When Ti2ZnAl in I4/mmm is calculated with DFT-HSE06, the formation energy is -0.30 eV per atom.